formula	case	functional	remark	Hf 4f7/2 binding energy (referenced to the vacuum level of the adsorbate-free surface, calibrated to one measured line) [eV]
monoclinic HfO2(-111) fluorinated to 18.3 F atoms/nm²	surface Hf atom (bonded to 3 O and 4 F, and to O of the adsorbate; 2.1 Å below the adsorbate-free surface's top heavy atom) beside intact adsorbed EtCOOH, coverage 0.76 per nm²	r2SCAN ΔSCF on r2SCAN+rVV10 geometries	its lab check passed, but had no case like this; the surface is metastable, as it has a lower form; its calibration, in a metal, may not carry over; a bond of the surface opens; less sure for a transition metal in a compound	24.87